{"formula": "KTP-type KSnO(PO4)", "case": "Sn-on-K antisite defect, at (0.13, 0.78, 0.26), Wyckoff 4a", "xc": "HSE06", "remark": "further charges may be stable", "(+3/+2) CTL above the VBM [eV]": 0.13, "(+3/+2) CTL below the CBM [eV]": 5.06, "(+2/+1) CTL above the VBM [eV]": 0.66, "(+2/+1) CTL below the CBM [eV]": 4.53}